Simulation summary

GeO2/Ge(001), Ge atom (bonded to 1 O at 1.78 Å and 3 Ge at 2.47 to 2.54 Å; 1.5 Å from the defect's centre; 1.2 Å into the Ge from the interface) at an O vacancy (charge 0; 0.1 Å into the amorphous GeO2 from the interface) in a stack by PBEsol ΔSCF on HSE06 geometries (remark: atoms' shifts narrowly missed their lab check; one small model of the interface) -> Ge 2p BE shift vs. the same atom without the defect -0.17 eV, ΔE_B^initial(Ge 2p) vs. the same atom without the defect 0.12 eV, contribution of final-state screening to the germanium 2p XPS shift compared with the same atom without the defect -0.29 eV